Simulation summary

We ran PBEsol on perovskite-type KTaO3 ((110) film, -2% biaxial epitaxial strain, Amm2, apc ≤ bpc) (remark: not checked against measurements; functionals disagree on whether it's polar) and found that its mean Ta polar displacement along the a axis is 0.016 Å, its b component of the average Ta polar displacement is 0.015 Å and its mean polar off-centring of tantalum along the c axis is 0.000 Å.